Calculated properties

| Formula | Symmetry | Functional | Static dielectric constant |
|---|---|---|---|
| monoclinic gallium vanadium oxide (GaVO3) | P21/m | r2SCAN+U and HSE06 | 9.9 |
| monoclinic Ca2CoTeO6 | P21/c | r2SCAN+U and HSE06 | 13.2 |
| monoclinic Co(VO)2(PO4)2 | P21/c | r2SCAN+U and HSE06 | 9.1 |
| CaAlPO | Pmc21 | DFT (r2SCAN) | 9.5 |